1. Ru$_{3}$TaTi$_{2}$ (100) (Cmmm), 8.7 Å thick layer: vdW-DF3-opt1 (remark: doubtful: it includes the strain energy of another functional's geometry) surface energy 2.67 J/m2